AgZn₂GaSe₄ (space group #121), -1.2% uniaxial strain along [110] | Hartree-Fock | average volume per atom 26.3 A^3/atom
4H-SiC (space group P63mc) | PBEsol | stiffness matrix element C33 546.3 GPa | stiffness matrix element C44 157.1 GPa | isotropic Poisson ratio (VRH) 0.173 | empirical-model Hv 28.10 GPa | polycrystalline longitudinal sound velocity 12.09 km/s | speed of sound (shear waves, polycrystal) 7.598 km/s; vs measured: C33 553 GPa (4H, 300 K), C44 163 GPa (4H, 300 K), Poisson's ratio 0.14 (4H), Knoop hardness 23.9 GPa (4-layer polytype, ceramic, 300 g load, mixed 4H/6H, powder with 0.98 wt% O, 3.12 g/cm3), longitudinal speed of sound 13.5 km/s (4H); SiC (phase not stated): transverse speed of sound 7.27 km/s
La₄Pt₂Zn₃Ag₃ (space group #42) | PET-OMAD-S (machine-learned potential) (remark: doubtful: it relaxed to a cell whose proportions differ from the given one's by over 8%) | lowest zone-centre optic mode frequency (negative when imaginary) -41.24 cm⁻¹
BiAlF6 (space group R-3), at 4 GPa | DD-r²SCANH+SOC | computed lowest direct bandgap 8.438 eV